Calculated properties

Li3AgPu2S6 (C2/m) by r²SCAN -> VBM offset between the two spin channels 0.37 eV, opposite-spin conduction band edge above the CBM 1.37 eV
Mn(SO4)2·2H2O (P-1) by r2SCAN+U+rVV10 -> VBM offset between the two spin channels 0.07 eV, opposite-spin conduction band edge above the CBM 0.83 eV